First-principles data

1. amorphous indium zinc oxide with an atomic In:Zn ratio of 1:3, Zn atom (bonded to 4 O at 1.88 to 2.13 Å), pristine, quenched model 5: LAK on r2SCAN geometries (remark: such values missed their lab check; a learned potential made the glass) quadrupole coupling C_Q of ⁶⁷Zn 26.0 MHz
2. amorphous indium zinc oxide with an atomic In:Zn ratio of 1:2, Zn atom (bonded to 5 O; 2.30 Å from the defect) at an O vacancy (charge +2; the missing O was bonded to 2 In and 2 Zn; nearest metals Zn at 2.3 Å, Zn at 2.3 Å, In at 2.7 Å, In at 3.0 Å and Zn at 3.0 Å): HSE06 on r2SCAN geometries (remark: such values missed their lab check; a learned potential made the glass) quadrupole coupling C_Q of ⁶⁷Zn 21.0 MHz
3. In-Ga-Zn oxide (amorphous, 5:1:6 metal atomic ratio), Zn atom (bonded to 4 O; 3.03 Å from the defect) at an O vacancy holding one H (charge -1; as H on metal; the missing O was bonded to 2 In and 2 Zn; nearest metals Zn at 1.8 Å, In at 1.9 Å, In at 1.9 Å, Zn at 2.5 Å and Zn at 3.1 Å): HSE06 on r2SCAN geometries (remark: such values missed their lab check; a learned potential made the glass; the structure isn't a minimum in HSE06; metals trap two of the electrons, and in HSE06 such forms are almost never as stable as charge +1) quadrupole coupling C_Q of ⁶⁷Zn -21.3 MHz
4. amorphous In-Ga-Zn oxide (In:Ga:Zn = 3:2:1), Zn atom (bonded to 3 O; to 4 O without the defect; 2.55 Å from the defect) at an O vacancy holding one H (charge +1; as H on metal; the missing O was bonded to 1 In, 1 Ga and 2 Zn; nearest metals Ga at 1.9 Å, Zn at 2.3 Å, In at 2.5 Å, Zn at 2.6 Å and Ga at 3.2 Å): HSE06 on r2SCAN geometries (remark: such values missed their lab check; a learned potential made the glass; includes a lasting rearrangement of the glass) quadrupole coupling C_Q of ⁶⁷Zn 54.8 MHz
5. amorphous In-Ga-Zn oxide (In:Ga:Zn = 1:1:4), Zn atom (bonded to 4 O; 3.47 Å from the defect) at an O vacancy with one H 4.2 Å away (charge -1; as H on metal; the missing O was bonded to 1 In and 3 Zn; the metals nearest to the vacant site are Ga at 1.5 Å, In at 1.8 Å, Zn at 2.5 Å, Zn at 2.6 Å and Zn at 3.3 Å): LAK on r2SCAN geometries (remark: such values missed their lab check; a learned potential made the glass; metals trap two of the electrons, and in HSE06 such forms are almost never as stable as charge +1; the sign means little, as η is near 1) quadrupole coupling C_Q of ⁶⁷Zn 17.4 MHz
6. amorphous indium zinc oxide with an atomic In:Zn ratio of 1:1, Zn atom (bonded to 4 O; 3.29 Å from the defect) at an O vacancy with one H 4.1 Å away (charge -1; as H on metal; the missing O was bonded to 2 In and 2 Zn; the metals nearest to the vacant site are Zn at 1.6 Å, In at 1.8 Å, In at 2.5 Å, In at 3.1 Å and Zn at 3.3 Å): LAK on r2SCAN geometries (remark: such values missed their lab check; a learned potential made the glass; metals trap two of the electrons, and in HSE06 such forms are almost never as stable as charge +1) quadrupole coupling C_Q of ⁶⁷Zn 28.0 MHz
7. amorphous indium zinc oxide with an atomic In:Zn ratio of 1:5, Zn atom (bonded to 4 O; 2.23 Å from the defect) at interstitial H (charge +1; as a hydroxyl; nearest metals Zn at 2.2 Å, Zn at 2.3 Å, Zn at 2.5 Å, Zn at 2.8 Å and Zn at 2.9 Å): r2SCAN (remark: such values missed their lab check; a learned potential made the glass; the sign means little, as η is near 1) quadrupole coupling C_Q of ⁶⁷Zn -20.0 MHz, field-gradient asymmetry η 0.95
8. amorphous gallium zinc oxide with an atomic Ga:Zn ratio of 1:5, Zn atom (bonded to 4 O; 2.88 Å from the defect) at interstitial H (charge -1; as a hydroxyl; nearest metals Zn at 2.3 Å, Zn at 2.3 Å, Zn at 2.4 Å, Zn at 2.6 Å and Zn at 2.9 Å): HSE06 on r2SCAN geometries (remark: such values missed their lab check; a learned potential made the glass; it may ionize in a larger cell; metals trap two of the electrons, and in HSE06 such forms are almost never as stable as charge +1; includes a lasting rearrangement of the glass) quadrupole coupling C_Q of ⁶⁷Zn -15.7 MHz
9. InGaZnO4 (amorphous, low density, 5.24 g/cm³), Zn atom (bonded to 4 O; 3.55 Å from the defect) at an O vacancy with one H 2.6 Å away (charge -1; as H on metal; the missing O was bonded to 2 In and 2 Zn; the metals nearest to the vacant site are In at 1.6 Å, In at 2.0 Å, Zn at 2.2 Å, Zn at 2.3 Å and Ga at 3.4 Å): r2SCAN (remark: such values missed their lab check; a learned potential made the glass; metals trap two of the electrons, and in HSE06 such forms are almost never as stable as charge +1) quadrupole coupling C_Q of ⁶⁷Zn -37.6 MHz, field-gradient asymmetry η 0.33
10. amorphous gallium zinc oxide with an atomic Ga:Zn ratio of 1:2, Zn atom (bonded to 3 O; to 4 O without the defect; 2.44 Å from the defect) at an O vacancy holding one H (charge +1; as H on metal; the missing O was bonded to 1 Ga and 2 Zn; nearest metals Ga at 1.8 Å, Zn at 1.9 Å, Zn at 2.4 Å, Zn at 3.3 Å and Zn at 3.4 Å): r2SCAN (remark: such values missed their lab check; a learned potential made the glass) quadrupole coupling C_Q of ⁶⁷Zn 57.5 MHz, field-gradient asymmetry η 0.12
11. amorphous Ga-Zn oxide (Ga:Zn = 1:1), Zn atom (bonded to 4 O; 3.58 Å from the defect) at interstitial H (charge -1; as a hydroxyl; nearest metals Zn at 2.6 Å, Ga at 2.6 Å, Zn at 2.7 Å, Zn at 2.8 Å and Ga at 2.9 Å): HSE06 on r2SCAN geometries (remark: such values missed their lab check; a learned potential made the glass; metals trap two of the electrons) quadrupole coupling C_Q of ⁶⁷Zn 24.5 MHz
12. In-Ga-Zn oxide (amorphous, 1:3:6 metal atomic ratio), Zn atom (bonded to 4 O; to 5 O without the defect; 3.80 Å from the defect) at an O vacancy with one H 2.4 Å away (charge -1; as H on metal; the missing O was bonded to 2 In, 1 Ga and 1 Zn; the metals nearest to the vacant site are In at 1.7 Å, Ga at 1.9 Å, Zn at 2.3 Å, In at 2.6 Å and Zn at 3.4 Å): LAK on r2SCAN geometries (remark: such values missed their lab check; a learned potential made the glass; it may ionize in a larger cell; metals trap two of the electrons, and in HSE06 such forms are almost never as stable as charge +1) quadrupole coupling C_Q of ⁶⁷Zn 18.4 MHz
13. In-Ga-Zn oxide (amorphous, 2:1:3 metal atomic ratio), Zn atom (bonded to 4 O and 1 H; to 4 O without the defect; 2.08 Å from the defect) at interstitial H (charge -1; as H on metal; nearest metals Zn at 1.9 Å, In at 1.9 Å, Zn at 2.1 Å, Zn at 2.2 Å and In at 3.4 Å): HSE06 on r2SCAN geometries (remark: such values missed their lab check; a learned potential made the glass; usually not the lowest form at this charge; includes a lasting rearrangement of the glass) quadrupole coupling C_Q of ⁶⁷Zn -27.3 MHz
14. amorphous gallium zinc oxide with an atomic Ga:Zn ratio of 2:1, Zn atom (bonded to 4 O; 2.44 Å from the defect) at interstitial H (charge -1; as a hydroxyl; nearest metals Ga at 2.4 Å, Zn at 2.4 Å, Zn at 2.5 Å, Ga at 3.0 Å and Ga at 3.4 Å): HSE06 on r2SCAN geometries (remark: such values missed their lab check; a learned potential made the glass; metals trap two of the electrons; includes a lasting rearrangement of the glass) quadrupole coupling C_Q of ⁶⁷Zn -19.3 MHz
15. In-Ga-Zn oxide (amorphous, 2:3:1 metal atomic ratio), Zn atom (bonded to 4 O; 3.02 Å from the defect) at an O vacancy holding two H (charge 0; as two H on metals; the missing O was bonded to 2 In and 1 Ga; nearest metals Ga at 1.8 Å, In at 2.1 Å, In at 2.5 Å, Ga at 3.0 Å and Zn at 3.0 Å): r2SCAN (remark: such values missed their lab check; a learned potential made the glass; the sign means little, as η is near 1) quadrupole coupling C_Q of ⁶⁷Zn -17.7 MHz, field-gradient asymmetry η 0.92
16. amorphous indium zinc oxide with an atomic In:Zn ratio of 2:1, Zn atom (bonded to 4 O; 2.03 Å from the defect) at an O vacancy (charge +2; the missing O was bonded to 3 In and 1 Zn; nearest metals Zn at 2.0 Å, In at 2.4 Å, In at 2.5 Å, In at 2.6 Å and In at 3.3 Å): HSE06 on r2SCAN geometries (remark: such values missed their lab check; a learned potential made the glass) quadrupole coupling C_Q of ⁶⁷Zn -21.5 MHz